According to r2SCAN, interstitial hydrogen in low-density amorphous InGaZnO4 (5.24 g/cm³) (remark: a learned potential made the glass; the activation energy is too high, to judge by measurements) has a σ(E_m) for long-range migration from the deepest site, over samples, q = +1 of 0.13 eV.

According to HSE06, interstitial H in amorphous In-Ge oxide (In:Ge = 5:1) (remark: a learned potential made the glass; the activation energy is too high, to judge by measurements on In-Ga-Zn oxides) has a σ(E_m) for long-range migration from the deepest site, over samples, q = +1 of 0.17 eV.